First-principles data

α-TiNBr [Pmmn], +0.75% biaxial strain in the (001) plane by PBE+D3(BJ) => longest Ti–neighbour distance in the first coordination sphere 2.013 Å, lattice strain Δd/d0 of the (001) planes -0.588 %
Al2Co4NbTi [Pmm2, No. 25], -1% uniaxial deformation along [001] by PBEsol => longest Ti–neighbour distance in the first coordination sphere 2.733 Å, mean lateral strain ε_lat 0.410 %
Ti3W4 [Fmmm], +0.8% uniaxial strain along [001] by PBE => longest Ti–neighbour distance in the first coordination sphere 3.385 Å, mean lateral strain ε_lat -0.251 %
Al9Ta2Ti [Fmmm, No. 69] by PBEsol => longest Ti–neighbour distance in the first coordination sphere 2.862 Å
ordered Hf0.25Zr0.5Ti0.25N [Pmm2, No. 25], +1% uniaxial deformation along [100] by PBE => longest Ti–neighbour distance in the first coordination sphere 2.229 Å, mean lateral strain ε_lat -0.206 %
ordered Hf0.5Ti0.5O2 [P2_1, No. 4], +1% uniaxial deformation along [100] by PBE => longest Ti–neighbour distance in the first coordination sphere 2.259 Å, mean lateral strain ε_lat -0.237 %
TiSi2O6 [C2, No. 5], ε_biax = -0.5% in the (100) plane by PBEsol => longest Ti–neighbour distance in the first coordination sphere 1.807 Å, lattice strain Δd/d0 of the (100) planes 0.129 %
ordered Hf0.25Ti0.75Si [Pmmm, No. 47], ε_biax = +1.5% in the (010) plane by PBE => longest Ti–neighbour distance in the first coordination sphere 2.932 Å, lattice strain Δd/d0 of the (010) planes -2.068 %